Formula, Space group, Theory, Formation energy [eV/atom], measured
WOCl3 (tungsten oxytrichloride), C2, r²SCAN+U+rVV10, -1.3, WOCl3 (phase not stated): formation enthalpy -694.1 kJ/mol (single crystal)
CsFeO2, Pnma, PBE, -1.5, -
LaRu2Ge2, I4/mmm, r2SCAN, -0.7, -
NaTe, P63/mmc, r2SCAN, -0.8, "NaTe (phase not stated): formation enthalpy -173.3 kJ/mol, or -0.8981 eV/atom"
MnNbO4, P2_1/c, r2SCAN, -2.5, -
SmCd3, P6_3/mmc, r2SCAN, -0.3, -
Sc3Zr3N2S4, P3m1, r2SCAN, -2.0, -
CaMn2As2, I4/mmm, r²SCAN+rVV10, -0.8, -
Si(BO3)Cl, P-3, vdW-DF-cx, -2.3, -
TiVCl6, Fdd2, PBE, -1.5, -
Na3VO4·3H2O, R3, r²SCAN+rVV10, -1.7, -
NaSi2As2, C2/m, r2SCAN, -0.3, -
Ag(AsF6)F, Imma, r2SCAN, -2.0, -
LiOH·3H2O, P1, r²SCAN+D4, -1.2, -
ThIr3Si2, Imma, r2SCAN, -1.0, -
Ni3CuAl2, P-3m1, r2SCAN, -0.5, -